First-principles data

According to r²SCAN+rVV10, a surface O atom (bonded to Si, and to Hf of the adsorbate; 0.3 Å below the adsorbate-free surface's top heavy atom) beside the adsorbed product of the step O-Hf(NEtMe)3* + H2O → O-Hf(NEtMe)2(OH)* + HNEtMe (earlier: Hf(NEtMe)4 binds at O-H and loses NEtMe as HNEtMe) on OH-terminated α-cristobalite SiO2(101) bearing 4.9 single Si–OH groups per square nanometer (adsorbed at an areal density of 0.61/nm²) (remark: the product may have lower forms) has a bond length O-Si of 1.59 Å and a bond length O-Hf (to the adsorbate) of 1.98 Å.